At the GGA-PBEsol level, the Ba2PtCuZn6 (10-10) surface (No. 166) (film 7.6 angstroms in thickness) shows a γ_surf of 0.9 J/m2.